| crystal | space group | method | r2SCAN volume at 300 K including vibrational effects [Å³/atom] |
|---|---|---|---|
| rhombohedral ordered Sr$_{0.5}$Ca$_{1.5}$Al$_3$O$_6$ | R3m | r²SCAN, at 300 K with vibrations | 17.09 |